HSE predicts that the trigonal CaScCu2Ge2(11-20) surface [P-3m1] (6.3 Å film) has an electronic DOS in a window of about ±0.2 eV centered on the Fermi energy of 0.466 states/eV per atom.

HSE gives the (010) surface of Y2Cu2Ga [C2/c] (5.4 Å film) an electronic DOS in a window of about ±0.2 eV centered on the Fermi energy of 0.666 states/eV per atom.

GGA-PBEsol predicts that the (100) surface of Au5Cu4Ga2 [C2/m] (12.8 Å film) has an electronic DOS in a window of about ±0.2 eV centered on the Fermi energy of 0.323 states/eV per atom.

DFT-LDA predicts that the rhombohedral ordered InP0.25As0.75(10-10) surface [R-3m] (5.7 Å film) has an electronic DOS in a window of about ±0.2 eV centered on the Fermi energy of 0.297 states/eV per atom.

HISS gives the orthorhombic V3C(010) surface [Pnma] (16.4 Å film) an electronic DOS in a window of about ±0.2 eV centered on the Fermi energy of 0.480 states/eV per atom.

r²SCAN gives a slab cut parallel to the (001) plane of NiCuTe (about 12 Å thick (on the ordered crystal's own axes), with Ag for the outermost Cu) an electronic DOS in a window of about ±0.2 eV centered on the Fermi energy of 0.656 states/eV per atom.

DFT-LDA gives the (110) surface of YScRhPt [P4mm] (9.4 Å film) (remark: doubtful) an electronic DOS in a window of about ±0.2 eV centered on the Fermi energy of 0.573 states/eV per atom.

HSE gives the hexagonal CaLa2Ag6(10-10) surface [P6/mmm] (21.4 Å film) an electronic DOS in a window of about ±0.2 eV centered on the Fermi energy of 0.576 states/eV per atom.